Computed values

Sr2ZnGa3Al4 (P-4m2), neutral Ga-on-Al antisite (site 1 of 3), 40-atom cell, from the pure elements | SevenNet-0 (machine-learned potential) | formation energy -0.12 eV
CaTlTeI (R3m), sheet, 1 layer | rVV10 | cleavage energy 0.41 J/m2
Ga2 In1 N5 Sc2 (No. 12) | PET-OMat-S (machine-learned potential) (remark: without LO-TO splitting) | highest zone-center phonon 583 cm-1
Al2 Ga1 N2 P1 (No. 1), point defect Ge_Al (site 3 of 4), 1 in every 8 substituted | HSE06 | calculated gap between filled and empty levels 0.000 eV
W4MoS7Se3 (Cm), neutral Mo-on-W antisite (site 2 of 4), 30-atom cell | HSE06 | calculated widest gap near the Fermi level 1.589 eV | calculated gap between filled and empty levels 1.589 eV
Ti1 W7 (No. 115), point defect Re_W (site 2 of 3), 1 in every 28 substituted | HSE12s | density of states within about 0.4 eV of the Fermi level 0.513 states/eV per atom
PtCu (Pmc21), Pd substituting for Pt (next to 9 Cu and 3 Pt), 1 in 12 | PBEsol | substitution energy 0.05 eV
P1 Pd1 S1 (No. 60) | HSE06+D3 | volume 18.2 Å³/atom
HfTiGe (I4/mmm), neutral B interstitial, 30-atom cell | optB88-vdW | density of states within about 0.4 eV of the Fermi level 0.755 states/eV per atom
Cd2 Ge2 P1 Sb3 (No. 5) | PBEsol | elastic Debye temperature 222.7 K
Bi2 O1 Sr3(1 1 0) surface (No. 63), film 7.5 angstroms in thickness | PBEsol | surface energy 0.67 J/m2
Al2 C1 Ga1(10-10) surface (No. 194), film 10.6 angstroms in thickness | LDA | work function 4.26 eV
Fe3 Ti2 Zr1 (No. 123) | EAM (force field) (remark: without LO-TO splitting) | highest zone-center phonon 263 cm-1
Co2 Fe5 Mn1 (No. 139) | r2SCAN | lattice constant a 5.760 Å | lattice constant c 5.648 Å
ordered Hf0.5Ti1.5Cu (No. 99), neutral point defect Hf_Cu (13-fold site), 24-atom cell, μ_i = μ_i(pure element) | PET-OMat-S (machine-learned potential) | formation energy 1.78 eV
LaYSi2O7 (C2) | BEEF-vdW | formation energy -3.29 eV/atom